First-principles data

Q: What does transition-state theory on optB88-vdW//r2SCAN+rVV10 give for MoCl5 adsorbed on a full inhibitor layer of acetic acid (bound by AcOH + OH* → C2H3O2* + H2O; 3.4 per nm²), less one molecule per cell, on amorphous SiO2 surface bearing 4.1 OH groups per nm² (in-plane cell area 1.45 nm²) (remark: not checked against measurements; one patch of a glass that a learned potential made; the slab has a lower form; with estimated vibrations)?
A: The Arrhenius Ea for molecular desorption at 400 °C is 1.14 eV, the log10[k_des,mol (s⁻¹)] at 250 °C is 6.8, the log10[k_des,mol (s⁻¹)] at 400 °C is 9.2 and the log10[k_des,mol (s⁻¹)] at 550 °C is 10.8.

Q: What does transition-state theory on ωB97M-V//r2SCAN+rVV10 give for HfCl4 adsorbed on a full inhibitor layer of HCOOH (bound by HCOOH + NH2* → CHO2* + NH3; 4.3 per nm²) on a-Si3N4 with an areal density of 4.3 per nm² for NH2 and 4.3 per nm² for NH (in-plane cell area 1.16 nm²) (remark: not checked against measurements; one patch of a glass that a learned potential made; the slab has a lower form; with estimated vibrations)?
A: The Arrhenius Ea for molecular desorption at 250 °C is 1.78 eV, the log10[k_des,mol (s⁻¹)] at 150 °C is -4.1, the log10[k_des,mol (s⁻¹)] at 250 °C is -0.1 and the log10[k_des,mol (s⁻¹)] at 350 °C is 2.7.

Task: estimate the transition-state theory on r2SCAN+rVV10 result for 2,2,6,6-tetramethyl-3,5-heptanedione (enol) adsorbed on clean W(110) (in-plane cell area 1.48 nm²).
Answer: Arrhenius Ea for molecular desorption at 250 °C 3.22 eV, log10(ν_des / s⁻¹) for desorption of the intact molecule at 250 °C 20.6, log10[k_des,mol (s⁻¹)] at 150 °C -17.7, log10[k_des,mol (s⁻¹)] at 250 °C -10.4, log10[k_des,mol (s⁻¹)] at 350 °C -5.4 and log10[k_des,mol (s⁻¹)] at 450 °C -1.9

Task: estimate the transition-state theory on rev-vdW-DF2//r2SCAN+rVV10 result for trichloro(cyclopentadienyl)hafnium adsorbed on a full inhibitor layer of (dimethylamino)trimethylsilane (bound by SiMe3(NMe2) → SiC5H14N* + ½ H2; 1.9 per nm²), less one molecule per cell, on clean Ru(0001) (in-plane cell area 1.57 nm²) (remark: not checked against measurements; with estimated vibrations).
Answer: Arrhenius Ea for molecular desorption at 250 °C 2.33 eV, log10[k_des,mol (s⁻¹)] at 150 °C -8.7, log10[k_des,mol (s⁻¹)] at 250 °C -3.4 and log10[k_des,mol (s⁻¹)] at 350 °C 0.2

Task: estimate the transition-state theory on HSE06-D3(BJ)//r2SCAN+rVV10 result for trimethylgallium adsorbed on amorphous HfO2 surface bearing 6.7 OH groups per nm² (in-plane cell area 1.19 nm²) (remark: not checked against measurements; one patch of a glass that a learned potential made).
Answer: Arrhenius Ea for molecular desorption at 250 °C 1.13 eV, log10[k_des,mol (s⁻¹)] at 150 °C 4.5, log10[k_des,mol (s⁻¹)] at 250 °C 7.1, log10[k_des,mol (s⁻¹)] at 350 °C 8.9 and log10[k_des,mol (s⁻¹)] at 450 °C 10.1

Task: estimate the transition-state theory on optB88-vdW//r2SCAN+rVV10 result for MoF6 adsorbed on a full inhibitor layer of (dimethylamino)trimethylsilane (bound by SiMe3(NMe2) + H* → SiC3H9* + C2H7N; 2.7 per nm²) on amorphous Al2O3 with 7.2 OH per nm² (1.11 nm² cell) (remark: not checked against measurements; one patch of a glass that a learned potential made; the slab has a lower form; with estimated vibrations).
Answer: Arrhenius Ea for molecular desorption at 400 °C 0.49 eV, log10[k_des,mol (s⁻¹)] at 250 °C 10.6, log10[k_des,mol (s⁻¹)] at 400 °C 11.7 and log10[k_des,mol (s⁻¹)] at 550 °C 12.3